Calculated properties

Calculations on an In atom (neighbours O at 2.06, 2.07, 2.07 and 2.08 Å; nearest metal In at 3.26 Å; 2.54 Å from the defect) at an O vacancy (charge +1; the missing O was bonded to 4 In; nearest metals In at 2.2 Å, In at 2.3 Å, In at 2.5 Å, In at 2.5 Å and Ga at 3.5 Å) in low-density amorphous InGaZnO4 (5.53 g/cm³) with HSE06 on r²SCAN geometries (remark: not checked against measurements; a learned potential made the glass; this method's Ga and In couplings were 30 to 70% too small in two measured radicals; the isotropic part lacks core polarization; this form is never the stable one in HSE06) yield an isotropic ¹¹⁵In hyperfine coupling of 58.4 MHz, a principal ¹¹⁵In hyperfine value (smallest in size) of 56.6 MHz, a principal ¹¹⁵In hyperfine value (middle in size) of 57.4 MHz and a principal ¹¹⁵In hyperfine value (largest in size) of 61.2 MHz.